Simulation summary

r2SCAN run on interface-adjacent O vacancy for o-Hf₀.₅Zr₀.₅O₂(100) on a-Al₂O₃, 0.1 Å from interface 2 in a-Al₂O₃, coordinated by 2 Al, 1 Hf and 1 Zr (remark: one site in one model; one charge is only metastable; the glass itself may hold the carrier; a broken-symmetry spin state; the same calculation in HSE06 missed its lab check) finished: trap level Et(-1/-2) referenced to EV of orthorhombic Hf₀.₅Zr₀.₅O₂ = 4.47 eV
TASK run on oxygen vacancy with an added hydrogen atom near the interface of orthorhombic Hf₀.₅Zr₀.₅O₂(100) deposited on amorphous SiO₂, 1.9 Å from interface 1 on the amorphous SiO₂ side (remark: one site in one model; the passivant doesn't stay bonded at the defect; the same calculation in HSE06 missed its lab check) finished: trap level Et(+1/-1) referenced to EV of orthorhombic Hf₀.₅Zr₀.₅O₂ = 3.55 eV